DFT results

crystal; space group; case; theory; volume [Å³/atom]
I6In2Pt; Fm-3m; -; r2SCAN+rVV10; 36
TiSiAs4O14; C2; -; r2SCAN+D4; 12
BClH4K2; P-4m2; -; r2SCAN+rVV10; 16
O3RaTa; Pm-3m; -; r2SCAN meta-GGA; 14
GaRhO3; R-3; -; r2SCAN meta-GGA; 10
AgS2Sc; P3m1; without spin polarization; r2SCAN+rVV10; 21
Li2CaTiO4; Pnma; -; r2SCAN meta-GGA; 12
Ti4Hg2ON; P-3m1; -; r2SCAN meta-GGA; 14